With PBEsol at r²SCAN's lattice, we obtain for C_i–Ge_Si in elemental silicon (charge +1, Cs symmetry, local vibrational mode: the 2nd highest of 2) a harmonic frequency calculated in the 64-atom host supercell with one k-point of 893 cm⁻¹.

With r²SCAN+rVV10, we obtain for the band of the symmetric Si-Cl stretch of Cl bonded to Si (mixed with the torsion of OH bonded to Si; skeletal bend at Si bonded to two Cl and two O; one mode per cell) at the reacting site after the step O-H* + O-SiCl3* → (O)2SiCl2* + HCl (earlier: SiCl4 binds at O-H and loses Cl as HCl) on amorphous SiO2 with 4.1 OH per nm² (1.5 nm² cell) (remark: such values missed their lab check in r2SCAN+rVV10; one small patch, and a learned potential made the glass; the product may have lower forms; less sure, as it couples to atoms that were held) a ν̃_harm of 535 cm⁻¹.